With SevenNet-0 (machine-learned potential), we obtain for rhombohedral cadmium nitride (Cd3N2) (R-3c, no. 167) a lowest optical-branch frequency at the BZ center (negative for an imaginary mode) of 55.29 1/cm.

With DFT-PBEsol, we obtain for monoclinic molybdenum diphosphide (MoP2) (C2/m, no. 12) (under 6 GPa pressure) a lowest optical-branch frequency at the BZ center (negative for an imaginary mode) of 189.4 1/cm.